Calculations on the (11-20) face of HfLi2F6 [P-31m] (t_film = 7.5 Å) with DFT-PBE yield an electron affinity χ of 3.11 eV.